(101) surface of α-cristobalite SiO$_2$ with 4.9 Q³ silanols/nm², band of the O-H stretch of OH bonded to Zr (one mode per cell) at the reacting site after the step Zr-O-H* + Hf(NMe2)4 → Zr-O-Hf(NMe2)3* + HNMe2 (earlier: ZrCl4 binds at O-H and loses Cl as HCl, then H2O replaces the grafted group's Cl with OH, releasing HCl (three times)), cell covering 1.6 square nanometres / r2SCAN+rVV10 (remark: not checked against measurements; the product may have lower forms) / infrared intensity per cell for polarization perpendicular to the surface 13 km/mol
non-crystalline In-Ga oxide of metal composition In:Ga = 3:1, O atom (bonded to 3 In and 1 Ga; 2.94 Å from the defect) at an O vacancy (charge 0; the missing O was bonded to 2 In and 1 Ga; nearest metals In at 1.6 Å, Ga at 1.6 Å, In at 2.3 Å, In at 3.2 Å and Ga at 3.5 Å) / r2SCAN meta-GGA (remark: not checked against measurements; a learned potential made the glass; with the core hole its sign may differ) / initial-state O 1s core-level binding energy shift relative to the O average in the defect-free film -0.12 eV / initial-state ΔBE(O 1s) vs. the same atom without the defect -0.04 eV
Rh [Fm-3m], Ti-Ti pair (Ti on Rh's site), 108-site supercell, 2.89 Å apart, on lattice sites 2.69 Å apart, sharing 4 host neighbours / r2SCAN meta-GGA / excess relaxation volume of the pair over the two separated defects combined 0.1 Å3 / maximum displacement d$_{max}$ of the host atoms 0.04 angstrom / net Bader charge of titanium 1.50 e / minimum Ti-Rh distance 2.60 angstrom / displacement of Ti from the ideal lattice site 0.10 angstrom
TiAl$_3$ [I4/mmm, no. 139], Ar interstitial migration, equilibrium site Ar in place of an ejected Al, saddle of highest energy on the (001) in-plane path, Ar with 4 nearest Al and 2 nearest Ti, host Al moved off lattice sites / r2SCAN meta-GGA / Ar LVM energy (lowest of 3 modes, fixed host) 20 meV / Ar LVM energy (middle of 3 modes, fixed host) 23 meV / energy of the highest of the three local vibrational modes of Ar in a frozen host lattice 36 meV
aqueous conversion of [Co(CH2N5)(CH3N5)(OH)(H2O)3]⁺ (octahedral, singlet, ligand bound by 2 ring N, protonated at ring N) to [Co(CH2N5)2(H2O)4]⁺ (octahedral, quintet, ligand bound by 2 ring N), balanced by liquid water; ligand, in any protonation state: 5-aminotetrazolate / LC-ωPBE-D3(BJ)/SMD//B3LYP-D4 with no outer waters (remark: not checked against measurements) / Gibbs energy change under standard-state conditions at 25 °C 14.5 kJ mol⁻¹
NiSi [Pnma, no. 62], isolated 1.28 nm thick (100) slab, atomic layers: 20, termination: Si on Ni (both surfaces), as-cut outer layer spacing: 0.87 Å, adsorbate: H (ordered, top surface, 5.4 atoms/nm²), temperature: 300 K, current direction: [010], projection: atomic spheres / r2SCAN meta-GGA / relative contribution of atomic layer 12 from the top (silicon) to the ballistic conductance 1.6 % / relative contribution of atomic layer 13 from the top (silicon) to the ballistic conductance 1.8 % / relative contribution of atomic layer 14 from the top (nickel) to the ballistic conductance 7.9 % / relative contribution of atomic layer 15 from the top (nickel) to the ballistic conductance 7.4 % / relative contribution of atomic layer 16 from the top (silicon) to the ballistic conductance 2.0 % / relative contribution of atomic layer 17 from the top (silicon) to the ballistic conductance 1.9 %
the aqueous cleavage of the Si-Si bond of Si(SiH3)(OH)2-SiH3 (a cluster model of silicon) by HF2⁻, 4 further explicit waters, etchant at 1 mol/L, associative path / ωB97M-V/SMD//B3LYP-D4 (remark: this method missed its lab check) / G(reactant complex) − G(separated reactants) at 25 °C 11.8 kJ mol⁻¹ / first transition-state free energy with respect to infinitely separated reactants (silicon–fluorine bond formation and hydrogen transfer, 25 °C) 39.8 kJ mol⁻¹ / Gibbs free energy at 25 °C of adduct intermediate Int1 referenced to the infinitely separated reactants 25.4 kJ mol⁻¹ / ΔG(TS2, 2 H transfers) vs. separated reactants at 25 °C 41.5 kJ mol⁻¹ / free energy of intermediate 2 (an adduct) with respect to the isolated reactants at 25 °C 33.9 kJ mol⁻¹ / relative free energy of TS3 with respect to the isolated reactants (Si-Si bond scission, at 25 °C) 48.1 kJ mol⁻¹
hydrogen-free a-SiOC containing 9 at.% carbon (Si$_{42}$C$_{10}$O$_{64}$ cell), one NO molecule, at one cell's bottleneck, in a ring of 8 Si, 1 C and 7 O atoms, centred 2.29 Å from the nearest atom of the undisturbed glass, closest contact O to O 2.50 Å, at the transition state / r2SCAN+rVV10 (remark: the glass is a bond-switching model; the search can miss sites where the gas takes an electron or reacts; the barrier is only a lower bound for its path) / Bader charge q$_{mol}$ of the molecule -0.02 e / on-molecule spin as a fraction of the free-molecule spin (S/S$_{free}$) 0.96 / bond length r of the molecule 1.163 angstrom / Δr$_{max}$ of the host atoms 0.26 angstrom / strain energy of the glass network 0.19 eV
(0001)-oriented beta-Si$_3$N$_4$ with surface concentrations of 6.0 NH$_2$/nm2 and 6.0 NH/nm2, reaction N-H* + SiMe2(OMe)2 → N-SiMe2(OMe)* + MeOH (first ligand exchange), calculated in a cell of 1.50 square nanometers / r2SCAN+rVV10 / theoretical electronic gap of the thin slab model with its surface states prior to the reaction step 3.70 eV / theoretical band gap E$_g$ of the thin slab with surface states at the transition-state geometry 3.86 eV / theoretical HOMO–LUMO gap of the thin slab after reaction (including surface states, any gaseous by-product removed) 3.69 eV
clean Cu(110), band of the rock of CH3 bonded to Si (mixed with the antisymmetric Si-C stretch of CH3 bonded to Si; the lower in wavenumber of 2 such; 4 modes per cell) at the reacting site after the step SiMe3(NMe2) → SiMe3* + NMe2*, cell covering 1.1 square nanometres / r2SCAN+rVV10 (remark: such values missed their lab check in r2SCAN+rVV10; the product may have lower forms) / mean harmonic wavenumber weighted by IR intensity 700 cm⁻¹ / harmonic wavenumber after deuteration (H → D) 578 cm⁻¹
reaction Al(CH3)* → Al* + CH3* on Al/Ir-terminated IrAl(110) precovered with 9.8 Al per nm², 1.02 nm² of surface per periodic cell / harmonic transition-state theory on RPBE//rev-vdW-DF2 (remark: the search may have missed a lower arrangement of the layer) / log10 of the backward rate constant in site⁻¹ s⁻¹ at 300 °C and unit coverages 6.2
Al(CH3)I2 adsorbed on Al-terminated D023-ZrAl3(110) / r2SCAN+rVV10//rev-vdW-DF2 (remark: the same calculation in rev-vdW-DF2 missed its lab check; some starts fell apart, so it may be short-lived) / energy of adsorption (negative = exothermic) -2.08 eV / E$_f$ (vs. Al(s), CH$_4$(g), HI(g), H$_2$(g)) -3.41 eV
θ-Al$_2$O$_3$ [C2/m, no. 12], substitutional Ga on the Al site neighboring substitutional Mg on the Al site (GaAl–MgAl), charge 0, spin 1/2, on the Al site with 4 O at a mean 1.77 Å and the Al site with 6 O at a mean 1.93 Å, about C1 symmetry, nucleus: Ga with 4 O at 1.82 to 1.84 Å, part of the defect, 4.23 Å from the atom with the most spin / PBEsol on HSE06 geometries (remark: HSE06, which gave the structure, may spread the hole too far) / ⁶⁹Ga quadrupolar coupling constant C$_Q$ 16.3 MHz / atomic spin population (Voronoi partitioning) 0.000 electrons
clean Mo(110), band of the rock of CH3 bonded to Si (mixed with the rock of CH3 bonded to Mo and Si; the lower in wavenumber of 2 such; one mode per cell) at the reacting site after the step SiHMe3 → SiMe3* + H*, cell covering 1.1 square nanometres / r2SCAN+rVV10 (remark: not checked against measurements; the product may have lower forms) / infrared intensity per cell for polarization perpendicular to the surface 0.6 km/mol
non-crystalline In–Ga–Zn oxide with [In]:[Ga]:[Zn] = 3:2:1, O atom (bonded to 2 Ga and 1 Zn; 3.09 Å from the defect) at an O vacancy (charge +2; the missing O was bonded to 1 In and 2 Ga; nearest metals In at 1.9 Å, Ga at 2.2 Å, Ga at 2.7 Å, Ga at 3.4 Å and Ga at 3.5 Å) / r2SCAN meta-GGA (remark: such values missed their lab check; a learned potential made the glass; includes a lasting rearrangement of the glass) / electric quadrupole coupling constant C_Q of the O-17 nucleus 5.06 MHz / quadrupole asymmetry parameter η 0.43
wurtzite GaN doped with 4.17% Fe on the cation sites, zero external stress, random alloy modelled by one Ga$_{46}$Fe$_2$N$_{48}$ SQS / HSE06 hybrid DFT (remark: not checked against measurements) / square of the thickness-mode electromechanical coupling factor k$_t$ 1.6 %
a shorted capacitor of wurtzite Al0.86B0.14N (0001) between N-ended WN(0001) electrodes, 8 cation planes thick, ordered alloy with zigzag chains of the rarer cation, NiAs-type WN strained to fit the film, abrupt single-domain model, at the interface that the polarization points away from / r2SCAN+rVV10 (remark: not checked against measurements; the electrode is strained by up to 5.5%; an electrode reconstructed) / N$_{contacts}$/A for Al(film)–W(electrode) 3.6 per nm² / shortest distance from a film aluminum atom to an electrode tungsten atom 3.37 angstrom / mean contact distance d(Al_film–W_electrode) 3.38 angstrom
Al(CH$_3$)$_2$Cl adsorbed on Al-terminated RuAl(100) precovered with 2.5 (EtCp) per nm², 1.61 nm² of surface per periodic cell / RPBE//rev-vdW-DF2 (remark: the same calculation in rev-vdW-DF2 missed its lab check on clean surfaces; the search may have missed a lower arrangement of the layer; the clean surface's cell may differ in width) / shift in adsorption energy vs. the clean surface (positive if weaker) 1.94 eV
rutile (101) TiO$_2$/SiO$_2$ SL, 3/1 periodicity in cation planes, lattice fixed at its zero-stress parameters, space group P21/c, directions as in ideal rutile, single domain at T = 0 K / DFT-LDA (remark: the same calculation in r2SCAN+rVV10 missed its lab check; undoped rutile TiO2 comes out much too soft) / out-of-plane dielectric constant between fields of ±1 MV/cm 68.8 / field-induced out-of-plane polarization at 1 MV/cm 6.01 μC/cm² / stored energy density at an out-of-plane field of 1 MV/cm 2.97 J/cm³
ordered AlSb$_{0.75}$As$_{0.25}$ [P$\bar{4}$3m, no. 215], substitutional Ag on the Al site (AgAl), ordered phase of the alloy / r2SCAN+rVV10 (remark: this charge state isn't settled) / Bader charge of the Ag atom in charge state 0 -0.05 e
amorphous Ru$_{80}$P$_{20}$ with one Ru atom replaced by Sb, average over sites / RPBE on r2SCAN geometries (remark: not checked against measurements; a learned potential made the glass) / site-substitution energy against elemental bulk Sb and Ru 0.30 eV
V$_2$N [P$\bar{3}$1m, no. 162], substitutional Bi on the vanadium site (Bi$_{\mathrm{V}}$), chemical potentials bounded by the elemental phases or spontaneous vacancy formation, competing compounds not considered / PBEsol on r2SCAN geometries (remark: not checked against measurements) / heat of solution of bulk bismuth at the V-rich limit 6.51 eV / heat of solution of bulk bismuth at the N-rich limit 4.82 eV
amorphous GeO$_2$ with one added Ru atom, q = +1, E$_F$ = E$_g$/2 above the VBM, average of the lowest-energy sites of all cells / PBEsol on r2SCAN geometries (remark: not checked against measurements; a learned potential made the glass) / solution energy with bulk ruthenium as the reference state 2.39 eV / E$_{sol}$ (ref. free Ru atom) -5.38 eV
the reaction CH2N(CH2)CH2CH2N* → CH2N(CH)CH2CH2N* + H* on Co/Si-terminated CoSi2(110) / r2SCAN+rVV10//rev-vdW-DF2 (remark: the same calculation in rev-vdW-DF2 missed its lab check) / activation barrier relative to the adsorbed reactant 0.59 eV